Computed values

AlTa2O6 (P42/mnm) by DFT-HSE06 -> low-frequency dielectric constant 24.6
Mo2MgO7 (Pa-3) by r2SCAN+U -> low-frequency dielectric constant 5.3
SnCrRbS4 (Pm) by r2SCAN+rVV10, with PBEsol+U's ε∞ -> low-frequency dielectric constant 10.1
Sr2TmBiO6 (P21/c) by r2SCANh -> low-frequency dielectric constant 17.4
Y2ZrO5 (Pnma) by DFT-r2SCAN -> low-frequency dielectric constant 20.3
Ti4Fe6O15 (P-1) by r2SCAN+U, with HSE06's ε∞ -> low-frequency dielectric constant 23.0
In2GeTe6 (C2/c) by r2SCAN+rVV10 -> low-frequency dielectric constant 32.4
ilmenite NbLiO3 by DFT-HSE06 -> low-frequency dielectric constant 23.6; vs lab value: NbLiO3 (R3c): static permittivity = 28 (single crystal, along polar axis)
alamosite (PbSiO3) by r2SCAN0 -> low-frequency dielectric constant 13.1
α-GaGeTe by r2SCAN+rVV10 -> low-frequency dielectric constant 11.8
Sn2TiO6 (P4_2/mnm) by r2SCANh -> low-frequency dielectric constant 22.2
PtGeS (Pca2_1) by DFT-r2SCAN -> low-frequency dielectric constant 20.7
orthorhombic SiAs2 by r2SCAN+rVV10 -> low-frequency dielectric constant 10.8
SrAu2O4 (I41/a) by DFT-r2SCAN -> low-frequency dielectric constant 9.6
MgZn3O4 (Cm) by B3LYP -> low-frequency dielectric constant 7.9
Li8SiO6 (P6_3cm) by DFT-HSE06 -> low-frequency dielectric constant 6.9